{"formula": "scission of surface-bound CCHCHCHC into surface-bound CHCHC and CHC on Ir(100)", "xc": "RPBE//rev-vdW-DF2", "remark": "not checked against measurements", "reaction energy (each species adsorbed separately) [eV]": -0.06}
{"formula": "GeSe in the amorphous state", "case": "reaction Ge-Se + H2O → Ge-OH + H-Se of one molecule with one Ge-Se bond, typical-bond average, N = 2", "xc": "rev-vdW-DF2 on r²SCAN+rVV10 geometries", "remark": "the same calculation in r2SCAN+rVV10 missed its lab check on reaction energies; a learned potential made the glass; many such bonds gave no path", "reaction energy (from the free gas and the empty glass, negative if favourable) [eV]": 0.92}
{"formula": "adsorbed TiI₄ on the aluminum-terminated (110) surface of Al₃Ti already bearing 3.6 CH₃CH(CH₂)CH₃ per square nanometer", "case": "A = 1.4 nm²", "xc": "rev-vdW-DF2", "remark": "a rough estimate, and no saddle; the path's top lies elsewhere", "energy to press the molecule through the layer, relative to the gas [eV]": 0.96}
{"formula": "the gas-phase oxidative addition Pt(CH2CHCH2)2 + CH3CH2I → Pt(CH2CHCH2)2(C2H5)I", "xc": "r²SCAN-D4//ωB97X-D3(BJ)", "remark": "the same calculation in ωB97M-V missed its lab check on activation energies; backside and radical paths weren't searched", "activation enthalpy at 298 K (from separated reactants, singlet path) [kJ/mol]": 113.6}
{"formula": "free-standing 2H-MoTe₂ monolayer with Bi at the Mo site", "xc": "r²SCAN+rVV10", "remark": "a lower bound, as the guest's own compounds aren't counted; not checked against measurements", "formation energy when neutral (Mo-rich, with Bi from solid Bi) [eV]": 3.68, "formation energy when neutral (Te-rich, with Bi from solid Bi) [eV]": 3.02}
{"formula": "adsorbed Nb monomer on clean NiSi(010) (Miller indices referred to the Pnma cell with shortest edge b)", "xc": "transition-state theory on r²SCAN+rVV10", "remark": "this method missed its lab check on barriers; the adatom is only metastable, as it can enter the surface; the thin slab distorts; the surface is metastable, as it has a lower form", "rate per path of hopping in the easiest direction (25 °C) [s⁻¹]": 1.2e-21, "rate per path of hopping in the easiest direction (100 °C) [s⁻¹]": 7.1e-15, "rate per path of hopping in the easiest direction (250 °C) [s⁻¹]": 3.8e-07, "rate per path of hopping in the easiest direction (400 °C) [s⁻¹]": 0.0075}
{"formula": "clean monoclinic ZrO₂(001)", "case": "ordered monolayer of the sulfonic acid C10H5F17O3S (R-SO3H → RSO3* + H*, R = 1H,1H,2H,2H-perfluorodecyl, H* on a surface anion)", "xc": "rev-vdW-DF2", "remark": "not checked against measurements; the surface may rebuild to a lower form; a small difference, which magnifies errors; at one density or more, includes a rearrangement of the surface", "reaction energy per added molecule (on going from 1.86 to 2.48 per nm², negative if favourable) [eV]": -3.2, "reaction energy per added molecule (on going from 2.48 to 3.73 per nm², negative if favourable) [eV]": -3.3}
{"formula": "amorphous multicomponent oxide with In, Ga and Zn cations in a mole ratio of 2:1:2", "case": "Ga atom (bonded to 4 O; 3.44 Å from the defect) at an O vacancy holding one H (charge +1; as H on metal; the missing O was bonded to 2 In and 1 Zn; nearest metals In at 2.1 Å, Zn at 2.5 Å, Zn at 2.6 Å, In at 2.7 Å and Zn at 3.2 Å)", "xc": "DFT (r2SCAN)", "remark": "such values missed their lab check; a learned potential made the glass", "quadrupole coupling C_Q of ⁷¹Ga [MHz]": 14.5, "field-gradient asymmetry η": 0.16}
{"formula": "step Ti(CH₃)Cl₃* + SiI₃* → Ti(CH₃)Cl₂* + SiClI₃* on the Si/Ti-terminated (131) facet of C54-TiSi₂ (axes a < b < c)", "xc": "harmonic transition-state theory on r²SCAN+rVV10//rev-vdW-DF2", "remark": "the same calculation in rev-vdW-DF2 missed its lab check on barriers; the barrier may be far too high, as the top wasn't joined to the reactant; no saddle, as the path falls straight to the products; a reactant or product has no intact minimum", "log10 of the forward rate constant in s⁻¹ (200 °C, per site at unit coverages)": -8.6, "log10 of the forward rate constant in s⁻¹ (300 °C, per site at unit coverages)": -4.8, "log10 of the forward rate constant in s⁻¹ (400 °C, per site at unit coverages)": -2.2}
{"formula": "Re atom occupying an Ti site in amorphous Ru₅₀Ti₅₀", "case": "averaged over sites", "xc": "PBEsol on r²SCAN geometries", "remark": "not checked against measurements; a learned potential made the glass; only 1 site gave a value", "substitution energy (against bulk Re and bulk Ti) [eV]": 1.02}
{"formula": "gas-phase ion-pair formation e⁻ + Cu(nacnac)(CNMe) → Cu(CNMe)⁻ (as loosely held pieces) + nacnac⁺ (rearranged) + e⁻", "case": "CNMe: methyl isocyanide, nacnac: N,N'-dimethyl-2,4-pentanediiminato", "xc": "B2GP-PLYP-D3(BJ)//ωB97X-D3(BJ)", "remark": "not checked against measurements", "thermochemical threshold energy at 0 K [eV]": 8.18}
{"formula": "pristine RuAl(110)", "case": "surface Ru atom (bonded to 6 Al and 4 Ru, and to Ru of the adsorbate; 0.1 Å above the adsorbate-free surface's top heavy atom; Ru-Al 2.56 to 2.66 Å, Ru-Ru 2.97 to 3.07 Å, Ru-adsorbate Ru 2.35 Å) beside intact adsorbed (benzene)(1,3-cyclohexadiene)ruthenium, coverage = 1.00/nm2", "xc": "r²SCAN on r²SCAN+rVV10 geometries", "remark": "partly dissociated, with a bond stretched by over 18%; at best metastable, as a reacted form is lower", "Bader charge of Ru (ground state) [e]": -1.53, "Bader charge of Ru (with the core hole, counting its charge) [e]": -1.46}